First-principles data

| crystal | space group | case | functional | remark | energy of formation [eV per atom] |
|---|---|---|---|---|---|
| ZrSnSe₄ | - | 2D form | vdW-DF2 | doubtful: it includes the strain energy of another functional's geometry | -0.64 |
| Cd₃Fe₂As₃P₇ | #160 | - | PBE | - | 0.05 |
| LiZn | #123 | - | MS2 | - | -0.10 |
| Eu₂CrMnAs₄ | #44 | - | PBE | doubtful | -0.73 |
| Cu₇Ga | #10 | - | AM05 | - | -0.04 |
| RbAlF4 | P4/mmm | - | r2SCAN | - | -3.68 |
| Sr₂ZrNbO₆ | #83 | - | vdW-DF-C09 | doubtful: it includes the strain energy of another functional's geometry | -3.37 |
| ordered SnSe₀.₅Te₀.₅ | #166 | - | SevenNet-l3i5 (machine-learned potential) | - | -0.36 |